According to vdW-DF, Mg2PdO3 (Immm) has a calculated band-gap energy of 0.00 eV.